{"compound": "ordered Mg0.5Cd0.25Hg0.25Te0.5Se0.5", "space_group": "P1, No. 1", "method": "PBEsol+D3", "remark": "doubtful: it includes the strain energy of another functional's geometry", "E_form [eV atom⁻¹]": -0.62}
{"compound": "1T-HfS2", "space_group": "P-3m1, No. 164", "system": "point defect Mn_Hf, 1 in 9", "experiment": "undoped HfS2 (P-3m1): band gap = 1.96 eV", "method": "PBEsol+SOC", "computed max. energy gap near EF [eV]": 0.651, "computed E_gap (HOMO-LUMO) [eV]": 0.651}
{"compound": "WAlO4", "space_group": "C2/m, No. 12", "system": "point defect B_Al, 1 in 8", "method": "HSE06", "remark": "doubtful: the cells may differ in a second way, such as a distortion that only some of them made, so their differences needn't come from the stated change", "computed max. energy gap near EF [eV]": 2.031, "computed E_gap (HOMO-LUMO) [eV]": 2.031}
{"compound": "Zr2Rh2Ag", "space_group": "P4/mbm, No. 127", "method": "WC", "remark": "doubtful", "electronic density of states near the Fermi level (within about 0.2 eV) [states/eV per atom]": 0.807}